Computed values

Task: estimate the HSE06 result for the (010) surface plane of YWN3 (space group Pmc21) (5.9 Å slab).
Answer: CBM depth below vacuum 3.49 eV

Task: estimate the r²SCAN result for the (11-20) surface plane of RbNiBr3 (space group P63/mmc) (7.2 Å slab) (remark: not the ground state).
Answer: CBM depth below vacuum 4.12 eV

Q: What does HSE06 give for the (110) surface of Ti2RuNiSb2 (space group I-42d) (10.6 Å film)?
A: The CBM depth below vacuum is 3.85 eV.

Task: estimate the r²SCAN result for a two-dimensional structure of Hf2ZrS4Se2.
Answer: CBM depth below vacuum 5.05 eV